Simulation summary

According to ωB97X-D3(BJ), the transition state of the gas-phase protolysis Si(CH3)3(N(CH3)2) + CH3SH → Si(CH3)2(N(CH3)2)(SCH3) + CH4 (singlet pathway) has a length of the breaking Si–C bond of 2.22 Å, a Mayer bond order (MBO) of the Si–C bond being broken of 0.54, a length of the breaking H–S bond of 1.79 Å, a Mayer bond order (MBO) of the H–S bond being broken of 0.37, a length of the developing silicon–sulfur bond of 2.72 Å and a Mayer bond order between the bond-forming Si and S atoms of 0.43.